First-principles data

Within DFT (r2SCAN), a neutral vacant Si site (site 2 of 5) in GeSi2 in P-4m2, #115 (48 atoms per supercell) is found to have an average outward relaxation of the first-neighbor shell around the defect of -0.104 Å and a maximum host-atom displacement of 0.212 Å.
Within DFT (r2SCAN), a neutral Pd vacancy in Sc2Pd2Ga in Immm (30-atom cell) is found to have an average outward relaxation of the first-neighbor shell around the defect of -0.047 Å and a maximum host-atom displacement of 0.318 Å.
Within DFT (r2SCAN), a neutral V vacancy (site 1 of 2) in HfV6Ga6 in Immm (26-atom cell) is found to have an average outward relaxation of the first-neighbor shell around the defect of -0.010 Å and a maximum host-atom displacement of 0.057 Å.
A neutral vacant La site (site 1 of 5) in In3La12Mg in P4/mmm, #123 (32 atoms per supercell) was studied in DFT (r2SCAN), where its average outward relaxation of the first-neighbor shell around the defect equals -0.097 Å and its maximum host-atom displacement equals 0.656 Å.
Within DFT (r2SCAN), a neutral vacant Al site in AlAu2Sr2 in C2/m, #12 (30 atoms per supercell) is found to have an average outward relaxation of the first-neighbor shell around the defect of 0.209 Å and a maximum host-atom displacement of 0.344 Å.
Within DFT (r2SCAN), a neutral vacant La site (next to 2 O) in In2La4O in I4/mmm, #139 (35 atoms per supercell) is found to have an average outward relaxation of the first-neighbor shell around the defect of 0.192 Å and a maximum host-atom displacement of 0.373 Å.
Within DFT (r2SCAN), a neutral Pd-on-Ga antisite defect in GaPd2Y2 in P4/mbm, #127 (30 atoms per supercell) is found to have an average outward relaxation of the first-neighbor shell around the defect of 0.209 Å and a maximum host-atom displacement of 0.238 Å.
Within DFT (r2SCAN), a neutral Ti-on-P antisite defect in Pt5TiP in P4/mmm, #123 (28 atoms per supercell) is found to have an average outward relaxation of the first-neighbor shell around the defect of 0.065 Å and a maximum host-atom displacement of 0.068 Å.
Within DFT (r2SCAN), a neutral vacant Ga site (site 3 of 5) in Ga5InP4As2 in Pm, #6 (24 atoms per supercell) is found to have an average outward relaxation of the first-neighbor shell around the defect of -0.549 Å and a maximum host-atom displacement of 2.136 Å.
Within DFT (r2SCAN), a neutral Ta-on-W antisite defect (site 2 of 6) in W14NbTa in Cmmm, #65 (32 atoms per supercell) is found to have an average outward relaxation of the first-neighbor shell around the defect of 0.016 Å and a maximum host-atom displacement of 0.017 Å.
A neutral Ni-on-Sb antisite defect in NiTi3Zr3Sb2 in P31m, #157 (27 atoms per supercell) was studied in DFT (r2SCAN), where its average outward relaxation of the first-neighbor shell around the defect equals -0.108 Å and its maximum host-atom displacement equals 0.180 Å.
A neutral Li-on-Ti antisite defect in TiCu3LiTe4 in P-43m, #215 (36 atoms per supercell) was studied in DFT (r2SCAN), where its average outward relaxation of the first-neighbor shell around the defect equals 0.019 Å and its maximum host-atom displacement equals 0.041 Å.